DFT results

At the GW (G0W0 from r2SCAN) level, Ba2GeO4 (I4/mmm) shows a calculated E_g of 4.54 eV.